Q: What does CAM-B3LYP+SOC give for Hg2Te2Se3S (space group Cm) (-0.75% (001) biaxial strain)?
A: The calculated lowest direct bandgap is 3.519 eV.

Task: estimate the DD-RSH-CAM result for InScYN3 (space group P3m1) (-2.25% (10-10) biaxial strain).
Answer: calculated lowest direct bandgap 3.166 eV